Calculated properties

Crystal; System; Functional; Remark; Result
2×1-reconstructed Si(001) with all other surface sites terminated by Cl; reaction SiH3CH3(g) → SiH3* + CH3* (dissociative adsorption) at the two atoms of one dimer (bare Si and bare Si), lateral cell size 2.36 nm²; transition-state theory on HSE06-D3(BJ)//r²SCAN+rVV10 with a ωB97M-V cluster correction; "r2SCAN+rVV10 missed its lab check on barriers; a higher saddle may lie on the way"; "log10(r/s⁻¹) per free site from the gas at 1 Torr and 400 °C -2.8; log10(r/s⁻¹) per free site from the gas at 1 Torr and 600 °C -1.7; log10(r/s⁻¹) per free site from the gas at 1 Torr and 800 °C -1.0; log10(r/s⁻¹) per free site from the gas at 1 Torr and 1000 °C -0.5; common logarithm of the rate coefficient in s⁻¹ for reaction from the adsorbed state at T = 400 °C 2.3; common logarithm of the rate coefficient in s⁻¹ for reaction from the adsorbed state at T = 600 °C 4.5"
Ge(100)-(2×1), with one H on each dimer atom; etch step (*Ge)2(*GeH)GeH + H2(g) → (*Ge)(*GeH)GeH2 + *GeH (H2 breaking the Ge-Ge back bond), 1.28 nm² cell; transition-state theory on RPBE//r²SCAN+rVV10; r2SCAN+rVV10 missed its lab check on barriers; "log10(r/s⁻¹) for barrier crossing per vacant site from the gas at 1 Torr and 25 °C -34.5; log10(r/s⁻¹) for barrier crossing per vacant site from the gas at 1 Torr and 250 °C -17.4; log10(r/s⁻¹) for barrier crossing per vacant site from the gas at 1 Torr and 600 °C -8.2"
α-cristobalite SiO2(101) with 4.9 single silanols per nm²; "reaction O-AlMe(OiPr)* + H → O-AlMe* + iPrOH (ligand's removal by a hydrogen atom; following O-H* + AlMe2(OiPr) → O-AlMe(OiPr)* + CH4; the grafted Al is bonded to one O and one OH of the surface), 1.63 nm² cell"; transition-state theory on ωB97M-V//r²SCAN+rVV10; "not checked against measurements; the products lie above the transition state"; "log10(rate/s⁻¹) per free site from the gas at 1 Torr, 100 °C -10.3; log10(rate/s⁻¹) per free site from the gas at 1 Torr, 200 °C -7.0; log10(rate/s⁻¹) per free site from the gas at 1 Torr, 300 °C -4.9; log10(rate/s⁻¹) per free site from the gas at 1 Torr, 400 °C -3.4"
Si₀.₅Ge₀.₅ (100) (2x1, H termination, 1 H/dimer atom); reaction Si-H* + GaMe3 → Si-GaMe2* + CH4 (ligand exchange on a hydrogen-ended surface), lateral cell area of 1.22 nm²; transition-state theory on RPBE//r²SCAN+rVV10; "not checked against measurements; one random arrangement of the alloy"; "log10(rate/s⁻¹) per free site from the gas at 1 Torr, 100 °C -20.9; log10(rate/s⁻¹) per free site from the gas at 1 Torr, 200 °C -16.5; log10(rate/s⁻¹) per free site from the gas at 1 Torr, 300 °C -13.6; log10(rate/s⁻¹) per free site from the gas at 1 Torr, 400 °C -11.5"
adsorbate-free Ge₀.₈₇₅Sn₀.₁₂₅(001)-(2×1) with its in-plane lattice constrained to that of Ge (−1.9%); reaction Si2H6(g) → Si2H5* + H* (dissociative adsorption) at the two atoms of one dimer (bare Ge and bare Ge), lateral cell area of 2.56 nm²; transition-state theory on r²SCAN+rVV10; "this method missed its lab check on barriers; one random arrangement of the alloy"; "log10(rate/s⁻¹) per free site from the gas at 1 Torr, 300 °C 1.8; log10(rate/s⁻¹) per free site from the gas at 1 Torr, 400 °C 1.8; log10(rate/s⁻¹) per free site from the gas at 1 Torr, 500 °C 1.8; log10 of the rate coefficient in s⁻¹ for crossing the barrier out of the adsorbed state at 300 °C 8.1; log10 of the rate coefficient in s⁻¹ for crossing the barrier out of the adsorbed state at 400 °C 8.7; log10 of the rate coefficient in s⁻¹ for crossing the barrier out of the adsorbed state at 500 °C 9.1"
α-AlF3(01-12) at its sixfold site; "ligand transfer F* + BCl3 → Cl* + BFCl2, which hands Cl to a top Al atom (originally bonded to 6 F; already with 2 Cl in place of as many F), 1.92 nm² cell"; transition-state theory on rev-vdW-DF2//r²SCAN+rVV10; "r2SCAN+rVV10 missed its lab check on barriers; a higher saddle may lie on the way; the barrier may be largely the molecule's release from another site; the products lie above the transition state"; "log10(rate/s⁻¹) per free site, from the gas at 1 Torr and 150 °C -20.1; log10(rate/s⁻¹) per free site, from the gas at 1 Torr and 250 °C -16.0; log10(rate/s⁻¹) per free site, from the gas at 1 Torr and 350 °C -13.2; log10 of the unimolecular rate constant in s⁻¹ at 150 °C, adsorbed state to transition state -17.0; log10 of the unimolecular rate constant in s⁻¹ at 250 °C, adsorbed state to transition state -11.2; log10 of the unimolecular rate constant in s⁻¹ at 350 °C, adsorbed state to transition state -7.2"
pristine α-MoO₃(010); ligand transfer O* + TiF4 → O-TiF3* + F*, which hands F to a top Mo atom (originally bonded to 6 O), A = 1.29 nm² per surface cell; transition-state theory on rev-vdW-DF2//r²SCAN+rVV10; "not checked against measurements; a lower path may exist; the slab may be too thin"; "log10(rate/s⁻¹) per free site, from the gas at 1 Torr and 150 °C -7.2; log10(rate/s⁻¹) per free site, from the gas at 1 Torr and 250 °C -5.6; log10(rate/s⁻¹) per free site, from the gas at 1 Torr and 350 °C -4.5; log10 of the unimolecular rate constant in s⁻¹ at 150 °C, adsorbed state to transition state 1.5; log10 of the unimolecular rate constant in s⁻¹ at 250 °C, adsorbed state to transition state 3.5; log10 of the unimolecular rate constant in s⁻¹ at 350 °C, adsorbed state to transition state 4.9"
clean Si(001)-(2×1) with a subsurface Sn atom under the reaction site; reaction SiH3CH3(g) → SiH2CH3* + H* (dissociative adsorption) at the two atoms of one dimer (bare Si and bare Si), lateral cell area of 2.36 nm²; transition-state theory on RPBE//r²SCAN+rVV10; r2SCAN+rVV10 missed its lab check on barriers; "log10(rate/s⁻¹) per free site from the gas at 1 Torr, 400 °C -0.8; log10(rate/s⁻¹) per free site from the gas at 1 Torr, 600 °C -0.1; log10(rate/s⁻¹) per free site from the gas at 1 Torr, 800 °C 0.3; log10(rate/s⁻¹) per free site from the gas at 1 Torr, 1000 °C 0.6"
clean Si(001)-2×1, with one C atom just under the site; reaction AsH3(g) → AsH2* + H* (dissociative adsorption) at the two atoms of one dimer (bare Si and bare Si), 2.36 nm² cell; transition-state theory on HSE06-D3(BJ)//r²SCAN+rVV10; r2SCAN+rVV10 missed its lab check on barriers; "log10(rate/s⁻¹) per free site from the gas at 1 Torr, 1000 °C 4.5; log10 of the rate coefficient in s⁻¹ for crossing the barrier out of the adsorbed state at 400 °C 9.1; log10 of the rate coefficient in s⁻¹ for crossing the barrier out of the adsorbed state at 600 °C 9.9; log10 of the rate coefficient in s⁻¹ for crossing the barrier out of the adsorbed state at 800 °C 10.4; log10 of the rate coefficient in s⁻¹ for crossing the barrier out of the adsorbed state at 1000 °C 10.7"
chlorinated monoclinic HfO₂(1̄11) at 2.3 terminal plus 6.9 bridging Cl per nm²; etch step *HfCl3 + HF(g) → *HfCl3-F + H (on 1 O) (HF splitting its H-F bond), A = 1.31 nm² per surface cell; transition-state theory on HSE06-D3(BJ)//r²SCAN+rVV10; "not checked against measurements; includes the strain of a crowded layer"; "log10(rate/s⁻¹) per free site, from the gas at 1 Torr and 25 °C -11.1; log10(rate/s⁻¹) per free site, from the gas at 1 Torr and 250 °C -5.4; log10(rate/s⁻¹) per free site, from the gas at 1 Torr and 600 °C -2.3; log10 of the unimolecular rate constant in s⁻¹ at 25 °C, adsorbed state to transition state -6.4; log10 of the unimolecular rate constant in s⁻¹ at 250 °C, adsorbed state to transition state 1.3; log10 of the unimolecular rate constant in s⁻¹ at 600 °C, adsorbed state to transition state 5.4"
AlN(101̄0) with each surface Al terminated by one F and each surface N by one H; etch step *AlF + *NH + HF(g) → *AlF-F + *NH-H (HF splitting its H-F bond over AlF and NH), 0.93 nm² slab model; transition-state theory on RPBE//r²SCAN+rVV10; not checked against measurements; "log10(r/s⁻¹) for barrier crossing per vacant site from the gas at 1 Torr and 25 °C -27.2; log10(r/s⁻¹) for barrier crossing per vacant site from the gas at 1 Torr and 250 °C -14.6; log10(r/s⁻¹) for barrier crossing per vacant site from the gas at 1 Torr and 600 °C -7.8; common logarithm of the rate coefficient in s⁻¹ for crossing the barrier from the adsorbed state at 25 °C -19.3"
adsorbate-free Si₀.₇₅Ge₀.₂₅(001)-(2×1) with its in-plane lattice constrained to that of Si (−1.0%); "reaction SiH3CH3(g) → SiH2CH3* + H* (dissociative adsorption; SiH2CH3 goes to the Ge atom and H to the Si atom) at the two atoms of one dimer (bare Si and bare Ge), lateral cell area of 2.36 nm²"; transition-state theory on rev-vdW-DF2//r²SCAN+rVV10; "r2SCAN+rVV10 missed its lab check on barriers; one random arrangement of the alloy"; "log10(rate/s⁻¹) per free site from the gas at 1 Torr, 400 °C 1.6; log10(rate/s⁻¹) per free site from the gas at 1 Torr, 600 °C 1.8; log10(rate/s⁻¹) per free site from the gas at 1 Torr, 800 °C 1.9; log10(rate/s⁻¹) per free site from the gas at 1 Torr, 1000 °C 2.1; log10 of the rate coefficient in s⁻¹ for crossing the barrier out of the adsorbed state at 400 °C 8.5; log10 of the rate coefficient in s⁻¹ for crossing the barrier out of the adsorbed state at 600 °C 9.4"
2×1-reconstructed clean Ge(001); "reaction PH3(g) → PH2* + H* (dissociative adsorption; PH2 goes to the Ge atom and H to the Sn atom) at neighbouring atoms of two dimers in one row (bare Ge and bare Sn), lateral cell area of 2.56 nm²"; transition-state theory on RPBE//r²SCAN+rVV10; r2SCAN+rVV10 missed its lab check on barriers; "log10(rate/s⁻¹) per free site from the gas at 1 Torr, 300 °C -2.2; log10(rate/s⁻¹) per free site from the gas at 1 Torr, 400 °C -1.5; log10(rate/s⁻¹) per free site from the gas at 1 Torr, 500 °C -1.0; log10 of the rate coefficient in s⁻¹ for crossing the barrier out of the adsorbed state at 300 °C 5.6; log10 of the rate coefficient in s⁻¹ for crossing the barrier out of the adsorbed state at 400 °C 6.6; log10 of the rate coefficient in s⁻¹ for crossing the barrier out of the adsorbed state at 500 °C 7.4"
(0001) surface of β-Si₃N₄ covered by 6.0 NH₂ and 6.0 NH per nm²; reaction N-H* + Si2H6 → N-SiH3* + SiH4 (first ligand exchange), lateral cell area of 1.50 nm²; transition-state theory on rev-vdW-DF2//r²SCAN+rVV10; r2SCAN+rVV10 missed its lab check on barriers; "log10(rate/s⁻¹) per free site from the gas at 1 Torr, 100 °C -11.6; log10(rate/s⁻¹) per free site from the gas at 1 Torr, 200 °C -8.8; log10(rate/s⁻¹) per free site from the gas at 1 Torr, 300 °C -6.9; log10(rate/s⁻¹) per free site from the gas at 1 Torr, 400 °C -5.6; log10 of the rate coefficient in s⁻¹ for crossing the barrier out of the adsorbed state at 100 °C -3.4; log10 of the rate coefficient in s⁻¹ for crossing the barrier out of the adsorbed state at 200 °C -0.1"
clean Si(001)-(2×1) with a single substitutional As in the top layer, at the nearest equivalent site not directly bonded to the reaction site; reaction GeH4(g) → GeH3* + H* (dissociative adsorption) at the two atoms of one dimer (bare Si and bare Si), lateral cell area of 2.36 nm²; transition-state theory on r²SCAN+rVV10; this method missed its lab check on barriers; "log10(rate/s⁻¹) per free site from the gas at 1 Torr, 400 °C 3.0; log10(rate/s⁻¹) per free site from the gas at 1 Torr, 600 °C 3.0; log10(rate/s⁻¹) per free site from the gas at 1 Torr, 800 °C 3.1; log10(rate/s⁻¹) per free site from the gas at 1 Torr, 1000 °C 3.1; log10 of the rate coefficient in s⁻¹ for crossing the barrier out of the adsorbed state at 400 °C 9.9; log10 of the rate coefficient in s⁻¹ for crossing the barrier out of the adsorbed state at 600 °C 10.4"
clean GaN(10-10); "reaction SiH4(g) → SiH3* + H* (dissociative adsorption; SiH3 goes to the N atom and H to the Ga atom) at two bonded surface atoms (bare Ga and bare N), 1.32 nm² cell"; transition-state theory on rev-vdW-DF2//r²SCAN+rVV10; r2SCAN+rVV10 missed its lab check on barriers; "log10(rate/s⁻¹) per free site from the gas at 1 Torr, 700 °C 3.0; log10(rate/s⁻¹) per free site from the gas at 1 Torr, 900 °C 3.0; log10(rate/s⁻¹) per free site from the gas at 1 Torr, 1100 °C 3.0; log10 of the rate coefficient in s⁻¹ for crossing the barrier out of the adsorbed state at 700 °C 10.5; log10 of the rate coefficient in s⁻¹ for crossing the barrier out of the adsorbed state at 900 °C 10.7; log10 of the rate coefficient in s⁻¹ for crossing the barrier out of the adsorbed state at 1100 °C 10.8"
fluorinated bixbyite In2O3(111), with 3.4 F per nm²; ligand transfer F* + SiHCl(CH3)2 → H* + SiFCl(CH3)2, which hands H to a top In atom (originally bonded to 3 O and 3 F), 1.78 nm² cell; transition-state theory on RPBE//r²SCAN+rVV10; r2SCAN+rVV10 missed its lab check on barriers; "log10(rate/s⁻¹) per free site, from the gas at 1 Torr and 150 °C -17.6; log10(rate/s⁻¹) per free site, from the gas at 1 Torr and 250 °C -14.2; log10(rate/s⁻¹) per free site, from the gas at 1 Torr and 350 °C -11.8"
amorphous InGaZnO₄ with a surface OH concentration of 6.9 per nm²; "reaction O-Si(SiCl3)Cl2* + H2O → O-Si(SiCl3)Cl(OH)* + HCl (co-reactant's ligand exchange; following O-H* + Si2Cl6 → O-Si(SiCl3)Cl2* + HCl; the grafted Si is bonded to one O of the surface; SiCl3 = trichlorosilyl), lateral cell area of 1.16 nm²"; transition-state theory on ωB97M-V//r²SCAN+rVV10; "r2SCAN+rVV10 missed its lab check on barriers; one patch of a glass that a learned potential made"; "log10(rate/s⁻¹) per free site from the gas at 1 Torr, 100 °C 1.4; log10(rate/s⁻¹) per free site from the gas at 1 Torr, 200 °C 1.5; log10(rate/s⁻¹) per free site from the gas at 1 Torr, 300 °C 1.6; log10(rate/s⁻¹) per free site from the gas at 1 Torr, 400 °C 1.7; common logarithm of the rate constant in s⁻¹ for going from an intermediate over the barrier at 100 °C 2.0; common logarithm of the rate constant in s⁻¹ for going from an intermediate over the barrier at 200 °C 4.4"
HfF₄(100) with a single HfF₄ unit added; ligand transfer F* + SiHCl(CH3)2 → Cl* + SiHF(CH3)2, which hands Cl to the added Hf atom (originally bonded to 6 F), A = 1.52 nm² per surface cell; transition-state theory on HSE06-D3(BJ)//r²SCAN+rVV10; r2SCAN+rVV10 missed its lab check on barriers; "log10(rate/s⁻¹) per free site, from the gas at 1 Torr and 150 °C -0.8; log10(rate/s⁻¹) per free site, from the gas at 1 Torr and 250 °C -0.6; log10(rate/s⁻¹) per free site, from the gas at 1 Torr and 350 °C -0.5; log10 of the unimolecular rate constant in s⁻¹ at 150 °C, adsorbed state to transition state 2.9; log10 of the unimolecular rate constant in s⁻¹ at 250 °C, adsorbed state to transition state 4.7; log10 of the unimolecular rate constant in s⁻¹ at 350 °C, adsorbed state to transition state 6.0"